First-principles data

When an isolated Zn adatom on the bare MgO(100) surface is calculated with transition-state theory on rev-vdW-DF2 (remark: the same calculation in r2SCAN+rVV10 missed its lab check on barriers; the prefactor is assumed, and may be tenfold off; only a scale, as the barrier is under 3 kT), the rate per path of hopping in the easiest direction (25 °C) is 4.7e+12 s⁻¹, the rate per path of hopping in the easiest direction (100 °C) is 6.3e+12 s⁻¹, the rate per path of hopping in the easiest direction (250 °C) is 9.3e+12 s⁻¹ and the rate per path of hopping in the easiest direction (400 °C) is 1.2e+13 s⁻¹. We ran DFT-HSE06 on an O vacancy near the interface of a nitrided SiO$_2$ film on Si(001) (2.7 Å into the amorphous SiO2 from interface 1, at a site bonded to 2 Si) (remark: one site in one model) and found that its net spin moment (charge state +1) is 1 μB, its shortest distance across the vacancy, Si-Si (charge state +1) is 2.99 Å and its largest Hirshfeld spin of one atom, on Si (charge state +1) is 0.40 μB. When stepped Au(100) with a close-packed step and a single Au adatom is calculated with r2SCAN+rVV10 (remark: this method missed its lab check on barriers), the hopping barrier on the upper terrace is 0.669 eV, the hopping barrier along the step's foot is 0.442 eV, the barrier for descending the step by a hop, from its upper edge is 0.817 eV, the Ehrlich-Schwoebel barrier by a hop (descent saddle less terrace saddle) is 0.128 eV, the barrier for descending the step by exchange, from its upper edge is 0.535 eV and the Ehrlich-Schwoebel barrier by exchange (descent saddle less terrace saddle) is -0.154 eV. We ran B3LYP-D4/C-PCM on the intermediate in the aqueous cleavage of the Si-C bond of Si(OH)3-CH2F (a cluster model of a low-k film, as made or after a plasma) by OH⁻ (3 further explicit waters, etchant at 1 mol/L, associative path; at this point: adduct) and found that its Si-C distance (bond to the leaving group) is 1.914 Å. We ran DFT-r2SCAN on an extra Ge atom in amorphous WSi2 (relaxed from the largest voids, mean over sites) (remark: not checked against measurements; a learned potential made the glass) and found that its solution energy (against bulk Ge) is 1.20 eV. When Pca21 Hf$_{0.5}$Zr$_{0.5}$O$_2$ with Se replacing 6.25% of the anions (stress-free, one quasi-random Hf16Zr16O60Se4 cell, uniform polarization reversal with the polar and spacer layers swapping roles) is calculated with DFT-r2SCAN (remark: the same calculation in r2SCAN+rVV10 missed its lab check; real films switch at far lower fields), the intrinsic coercive field from the path's steepest slope (forward) is 15.4 MV/cm and the intrinsic coercive field from the path's steepest slope (backward) is 9.5 MV/cm. When the etch step (*N)SiF3 + H(g) → *NH + SiF3(g) (H• breaking the last Si-N back bond, from the N side; once the site has reacted with 2 HF) on β-Si$_3$N$_4$(0001) with a mixed termination of 6.0 NH and 6.0 F per nm² (1.50 nm² cell) is calculated with RPBE//r2SCAN+rVV10 (remark: not checked against measurements), the reaction energy (from the separated reactants to the separated products) is -0.69 eV. When an O atom (bonded to 2 In and 2 Zn; 3.29 Å from the defect) at interstitial H (charge -1; as H on metal; nearest metals Zn at 1.6 Å, Zn at 1.7 Å, In at 3.3 Å, Zn at 3.5 Å and In at 3.6 Å) in amorphous InZnO_x (In/Zn = 1/1) is calculated with DFT-r2SCAN (remark: such values missed their lab check; a learned potential made the glass; usually not the lowest form at this charge), the quadrupole coupling C_Q of ¹⁷O is 2.93 MHz and the field-gradient asymmetry η is 0.46. We ran HSE06 on r2SCAN geometries on an O atom (bonded to 2 Ga and 2 Zn at 1.87 to 2.29 Å) in a-InGaZnO (In:Ga:Zn = 1:1:2) (defect-free, quenched sample 8) (remark: such values missed their lab check; a learned potential made the glass) and found that its quadrupole coupling C_Q of ¹⁷O is 3.95 MHz. When breakdown of CH$_3$C(C)(CH$_3$)NH$_2$ already adsorbed on tungsten (110) into CH$_3$C(C)CH$_3$* and NH$_2$* is calculated with harmonic transition-state theory on optB88-vdW//rev-vdW-DF2 (remark: the same calculation in rev-vdW-DF2 missed its lab check on barriers), the log10 of the forward rate constant in s⁻¹ (200 °C) is 5.5, the log10 of the forward rate constant in s⁻¹ (300 °C) is 6.9, the log10 of the forward rate constant in s⁻¹ (400 °C) is 7.9 and the log10 of the backward rate constant in s⁻¹ (300 °C, per site at unit coverages) is 0.2. We ran HSE06 on r2SCAN+rVV10 geometries on wurtzite GaN co-doped with Li (12.5% of cation sites) and P (12.5% of cation sites) (stress-free, one quasi-random Ga36Li6P6N48 cell, uniform polarization reversal through the layered hexagonal structure) (remark: not checked against measurements) and found that its switching barrier is 368.8 meV per formula unit. We ran HSE06-D3(BJ)//r2SCAN+rVV10 on the reaction Zr(NMe2)2* + 2 F* → Zr vacancy + ZrF2(NMe2)2(g) at a top Zr atom (originally bonded to 6 F) on ZrF$_4$ in amorphous form (1.39 nm² cell) (remark: not checked against measurements; a state may be metastable; one site of one small amorphous model) and found that its desorption energy of the etch product is 3.21 eV.